PBEsol gives the Ir adatom on the Si-terminated (011) surface of MnP-type IrSi (ideal surface with the energetically preferred termination) (remark: the same calculation in r2SCAN missed its lab check on pure metals' adatoms; the perfect crystal would probably distort at 0 K; a lower path may exist; the crystal distorts easily, so it may depend on the cell) a migration barrier (along [100]) of 1.78 eV.